{"compound": "Sr2CuCoSi2", "space_group": "P-4m2", "method": "AM05", "density of states within about 0.2 eV of the Fermi level [states/eV per atom]": 0.708, "spin polarisation near the Fermi level [%]": -5.30, "largest spin moment on one atom [μB]": 0.247}
{"compound": "rhombohedral LaCsTe₂", "space_group": "No. 160", "system": "uniaxially strained by -1.2% along [11-20]", "method": "DSH", "computed smallest direct gap [eV]": 3.266}
{"compound": "tetragonal Mn₄BC", "space_group": "No. 97", "method": "DFT (PBEsol)", "remark": "doubtful: the cell and its end members may not have kept one structure", "energy of mixing from Mn2B and Mn2C in the I4/mcm structure [meV/atom]": 18.16}
{"compound": "tetragonal NbZrSb", "space_group": "No. 139", "system": "(100) plane strained biaxially by +1%", "method": "hybrid DFT (HSE06)", "density of states within about 0.2 eV of the Fermi level [states/eV per atom]": 0.480, "energy relative to the unstrained cell [meV/atom]": 1.298, "mean in-plane stress, positive in tension [GPa]": 1.173}
{"compound": "monoclinic VWGe₂Si₂", "space_group": "No. 8", "method": "BEEF-vdW", "remark": "doubtful: it includes the strain energy of another functional's geometry", "energy of formation [eV per atom]": -0.15}
{"compound": "triclinic In₂YCsI₄Br₂", "space_group": "No. 1", "method": "DFT (r2SCAN)", "volume [Å³ per atom]": 46.7}
{"compound": "LaCuGe3", "space_group": "I4mm", "method": "hybrid DFT (HSE06)", "energy of formation [eV per atom]": -0.45}
{"compound": "trigonal V₂HfS₄Se₂", "space_group": "No. 164", "method": "vdW-DF", "energy of formation [eV per atom]": -1.26}
{"compound": "PtPbSeTe", "space_group": "Amm2", "method": "HISS", "computed band gap [eV]": 0.00}
{"compound": "orthorhombic GaAu₂BaGe", "space_group": "No. 22", "method": "hybrid DFT (HSE06)", "density of states within about 0.4 eV of the Fermi level [states/eV per atom]": 0.395}
{"compound": "ScSbTe", "space_group": "P4/nmm", "system": "on the lattice of ScSbSe", "method": "vdW-DF-cx", "computed band gap [eV]": 0.00}
{"compound": "rhombohedral AlSc₅YN₇", "space_group": "No. 160", "system": "uniaxially strained by -2% along [1-100]", "method": "hybrid DFT (HSE06)", "volume [Å³ per atom]": 11.2}
{"compound": "monoclinic Pd₂P₄SO₁₁", "space_group": "No. 3", "method": "DFT (PBEsol)", "remark": "doubtful: the cell and its end members may not have kept one structure", "energy of mixing from PdP2O6 and PdP2S6 in the Pmna structure [meV/atom]": 49.17}
{"compound": "monoclinic Bi₃ScSe₄Te₂", "space_group": "No. 8", "method": "MACE-MPA-0+D3(BJ) (machine-learned potential)", "shear modulus (Hill average) [GPa]": 16.56, "Young's modulus (Hill average) [GPa]": 41.66, "Poisson's ratio (Hill average)": 0.258}
{"compound": "triclinic InLiNa₂Br₂Cl₄", "space_group": "No. 1", "system": "uniaxially strained by +1.6% along [100]", "method": "LDA+SOC", "computed smallest direct gap [eV]": 3.045}
{"compound": "trigonal Ti₂HfS₅Se", "space_group": "No. 156", "system": "at the lattice parameters of HfZr₂S₅Se", "method": "HISS", "computed band gap [eV]": 1.17}
{"compound": "monoclinic Cu₂SiS₃", "system": "shear strain of +1.8% between the [010] and [100] directions", "method": "MACE-MPA-0 (machine-learned potential)", "lowest optical phonon at the zone centre (negative if imaginary) [cm⁻¹]": 59.28}
{"compound": "orthorhombic SnAgAu", "space_group": "No. 44", "method": "DFT (r2SCAN)", "volume [Å³ per atom]": 21.7}
{"compound": "cubic ScYF₆", "space_group": "No. 225", "method": "PET-MAD-S 1.6+D3(BJ) (machine-learned potential)", "volume [Å³ per atom]": 18.3}
{"compound": "MgTe", "space_group": "F-43m", "system": "+2.4% uniaxial strain along [001]", "method": "DFT (r2SCAN)", "density [g/cm³]": 3.724, "mean distance to the nearest neighbour [Å]": 2.803, "shortest distance from Te to its first shell of neighbours [Å]": 2.803, "longest distance from Te to its first shell of neighbours [Å]": 2.803, "mean transverse strain [%]": -0.957, "expt.": "unstrained MgTe (wurtzite, P63mc): density = 3.85 g/cm³"}
{"compound": "hexagonal InTi₅", "space_group": "No. 189", "method": "hybrid DFT (HSE06)", "elastic constant C33 [GPa]": 243.8, "elastic constant C44 [GPa]": 63.35, "Poisson's ratio (Hill average)": 0.272, "longitudinal speed of sound in a polycrystal [km/s]": 6.218, "transverse speed of sound in a polycrystal [km/s]": 3.480, "elastic Debye temperature [K]": 442.4}
{"compound": "trigonal InSrAs", "space_group": "No. 156", "method": "DFT (r2SCAN)", "hole mass (harmonic mean over directions) [m_e]": 0.265}
{"compound": "monoclinic Al₂InSeS₂", "space_group": "No. 12", "method": "HSE06+D3(BJ)", "energy of formation [eV per atom]": -0.83}
{"compound": "Cs4NaLi3Se4", "space_group": "I-42m", "method": "DFT (LDA)", "volume [Å³ per atom]": 27.8}